{"formula": "NbMo2(110) slab", "sg": "I4/mmm, No. 139", "case": "film thickness 9.0 Å", "xc": "HSE06", "remark": "doubtful: it includes the strain energy of another functional's geometry", "surface energy [J/m²]": 3.0}
{"formula": "TiW3N4", "sg": "Imm2", "case": "neutral N interstitial, 32-atom cell", "xc": "r2SCAN+SOC", "density of states within about 0.4 eV of the Fermi level [states/eV per atom]": 0.334}
{"formula": "Pd5Si", "sg": "Cmcm", "case": "Pb substituting for Si, 1 in 6", "xc": "r2SCAN", "density of states within about 0.4 eV of the Fermi level [states/eV per atom]": 0.679}
{"formula": "TiSnS4(110) slab", "sg": "Imma, No. 74", "case": "film thickness 7.5 Å", "xc": "r2SCAN", "ionization potential [eV]": 6.4}
{"formula": "Ga2B5N6As", "sg": "Cm, No. 8", "case": "Vac_{N}^{×} center (site 5 of 6), simulation box of 42 atoms", "xc": "HSE06", "remark": "doubtful", "calculated widest gap near the Fermi level [eV]": 0.674}
{"formula": "CdO (cadmium monoxide)", "case": "film, in (101) orientation,, around 10 angstroms thick, outermost cadmium swapped out for magnesium", "xc": "r2SCAN", "ionization potential [eV]": 5.5}
{"formula": "CsAlSe2(001) slab", "sg": "C2/c, No. 15", "case": "film thickness 5.5 Å", "xc": "HSE06", "calculated smallest direct gap [eV]": 3.493}
{"formula": "Ga3Al2PSb4(11-20) slab", "sg": "R3m, No. 160", "case": "film thickness 8.5 Å", "xc": "HSE06", "calculated smallest direct gap [eV]": 1.680}